O-Mo(NMe2)3* on amorphous SiO₂ (4.1 OH nm⁻²) formed from Mo(NMe2)4 and O-H* by HNMe2 elimination, H2 adsorbed, surface cell area 1.45 nm² | HSE06-D3(BJ)//r2SCAN+rVV10 (remark: not checked against measurements; one patch of a glass that a learned potential made; the adsorbed molecule has a nearly broken bond; the slab has a lower form) | adsorption energy of the intact molecule, negative when bound: 0.10 eV
Ru (0001), bare, dicarbonyl(cyclopentadienyl)cobalt adsorbed on a full inhibitor layer of (dimethylamino)trimethylsilane (bound by SiMe3(NMe2) → SiC5H14N* + ½ H2; 1.9 per nm²), surface cell area 1.57 nm² | rev-vdW-DF2//r2SCAN+rVV10 (remark: not checked against measurements; it binds more strongly between the inhibitors) | adsorption energy of the intact molecule, negative when bound: -0.33 eV